DFT results

Experiment gives WN (phase not stated) a work function of 5 eV (capacitor top electrode material). Within r2SCAN+SOC, tungsten mononitride (10-10) in P6₃mc (slab thickness = 7.5 Å) is found to have an E_vac − E_F of 4.4 eV.